Calculated properties

* polar o-ZrO2 with 6.25% of the cations replaced by Na and 4.69% of the O sites left vacant as compensation, stress-free, one quasi-random Zr30Na2O61 cell: r²SCAN+rVV10 Bader charge of Na (average) 0.88 e, Bader charge of Zr (average) 2.68 e, Bader charge of O (average) -1.35 e